DFT-HSE06 run on a Si dangling bond (backed by one Ge, one O and one Si) near the interface of HfO2/SiO2 on Si0.5Ge0.5(001) strained to Si, 0.4 Å into the Si0.5Ge0.5 from interface 4, the lower (001) face of Si0.5Ge0.5 against SiO2 (remark: one site in one model; shallow levels aren't counted) finished: preferred charge state in the p-type limit (Fermi level at the Si0.5Ge0.5 VBM) = 0.00 e, q(E_F = E_CBM), Si0.5Ge0.5 = -1 e
DFT-r2SCAN run on Si vacancy near the heterointerface of Si0.5Ge0.5 coherently grown on Si(001), distance into Si0.5Ge0.5 from interface 1: 7.7 Å, first coordination shell of 2 Ge and 2 Si (remark: one site in one model; shallow levels aren't counted) finished: preferred charge state in the p-type limit (Fermi level at the Si0.5Ge0.5 VBM) = 0.00 e, q(E_F = E_CBM), Si0.5Ge0.5 = -2 e
TASK run on SiO2 on strained Si0.5Ge0.5(001), lattice-matched in-plane to Si, Si dangling bond (backed by two Si and one Ge, a model of the Pb1 centre) near the interface, 1.0 Å deep in Si0.5Ge0.5, measured from interface 1 (remark: one site in one model; shallow levels aren't counted) finished: preferred charge state in the p-type limit (Fermi level at the Si0.5Ge0.5 VBM) = 0.00 e, q(E_F = E_CBM), Si0.5Ge0.5 = -1 e